First-principles data

Calculations on Rh5Ru4 (I4/mmm) with DFT (r2SCAN) yield a lightness in the CIE L*a*b* color space of 92, a colour parameter a* of -1, a b* value of 2 and a C*_ab of 2. Calculations on Ba2Ga4Pt5 (Fmmm) with DFT (r2SCAN) yield a lightness in the CIE L*a*b* color space of 80, a colour parameter a* of -1, a b* value of 12 and a C*_ab of 12. Calculations on Al4Pd5Ta (P4/mmm) with DFT (r2SCAN) yield a lightness in the CIE L*a*b* color space of 77, a colour parameter a* of 6, a b* value of 25 and a C*_ab of 26. Calculations on Cu4PdPt (F-43m) with DFT (r2SCAN) yield a lightness in the CIE L*a*b* color space of 84, a colour parameter a* of 2, a b* value of 0.00 and a C*_ab of 2. Calculations on Mg7Zn2 (P-3m1) with DFT (r2SCAN) yield a lightness in the CIE L*a*b* color space of 95, a colour parameter a* of 0.00, a b* value of -1 and a C*_ab of 1. With r2SCAN+U, we obtain for ordered AmZr0.5Ti0.5O3 (I4/m) a lightness in the CIE L*a*b* color space of 52, a colour parameter a* of -9, a b* value of 1 and a C*_ab of 9. Calculations on Al2AuBaPd (P4/nmm) with DFT (r2SCAN) yield a lightness in the CIE L*a*b* color space of 84, a colour parameter a* of 1, a b* value of 4 and a C*_ab of 5. Calculations on AuGaTe2 (Ibam) with r2SCAN+rVV10 yield a lightness in the CIE L*a*b* color space of 68, a colour parameter a* of -1, a b* value of -3 and a C*_ab of 4. With r2SCAN+rVV10, we obtain for La8NS3Se4 (R-3m) a lightness in the CIE L*a*b* color space of 50, a colour parameter a* of 36, a b* value of 9 and a C*_ab of 37. With DFT (r2SCAN), we obtain for ordered YAs0.8P0.2 (I4/m) a lightness in the CIE L*a*b* color space of 66, a colour parameter a* of 1, a b* value of 0.00 and a C*_ab of 2. With DFT (r2SCAN), we obtain for Ca2Co3Ir2B4 (Fmmm) a lightness in the CIE L*a*b* color space of 77, a colour parameter a* of 1, a b* value of 7 and a C*_ab of 7. With DFT (r2SCAN), we obtain for AcAg4Ba (P6/mmm) a lightness in the CIE L*a*b* color space of 85, a colour parameter a* of -4, a b* value of 11 and a C*_ab of 12. Calculations on Cu2Mg8Pd (C2/m) with DFT (r2SCAN) yield a lightness in the CIE L*a*b* color space of 91, a colour parameter a* of 1, a b* value of 1 and a C*_ab of 1. With DFT (r2SCAN), we obtain for C4Hf8N (R-3m) a lightness in the CIE L*a*b* color space of 73, a colour parameter a* of 3, a b* value of 0.00 and a C*_ab of 3. Calculations on Co2VZr2 (Immm) with DFT (r2SCAN) yield a lightness in the CIE L*a*b* color space of 83, a colour parameter a* of 1, a b* value of 5 and a C*_ab of 5. With DFT (r2SCAN), we obtain for NiTiZn3 (Pm-3m) a lightness in the CIE L*a*b* color space of 76, a colour parameter a* of -5, a b* value of 5 and a C*_ab of 7.